Within DFT-r2SCAN, tetragonal Mg5Y3 (I4/mmm, no. 139) is found to have a formation energy per atom of -0.11 eV/atom.
TaWNb2S8 (P3m1) was studied in r2SCAN+D3(BJ), where its D(E) averaged from about 0.4 eV below to about 0.4 eV above EF equals 0.501 states/eV per atom, its Hill shear modulus equals 30.71 GPa, its Hill Young's modulus EH equals 78.17 GPa, its single-crystal elastic constant C11 equals 206.0 GPa, its single-crystal elastic constant C12 equals 69.57 GPa and its single-crystal elastic constant C13 equals 8.39 GPa.